Computed values

[r2SCAN+rVV10] clean W(110) surface, tricarbonyl(cycloheptatriene)molybdenum adsorbed on a full inhibitor layer of aniline (bound by aniline → C6H6N* + ½ H2; 2.7 per nm²), less one molecule per cell,, 1.48 nm² supercell: nearest-neighbour distance from the molecule's C to surface W = 2.23 angstrom, h(Mo) of the precursor above the uppermost heavy atom of the unperturbed layer = 2.1 angstrom, adsorbate net charge from Bader analysis = -1.11 e